Simulation summary

MgTe(10-10) surface (P63mc), 11.8 Å film by PBE+D3 (remark: doubtful: it includes the strain energy of another functional's geometry) -> surface energy γ 0.5 J/m^2
orthorhombic PtSi (Pnma), Pt_i[0], 32-atom cell, Si-rich by PET-OMAD-S (machine-learned potential) -> defect formation energy 3.4 eV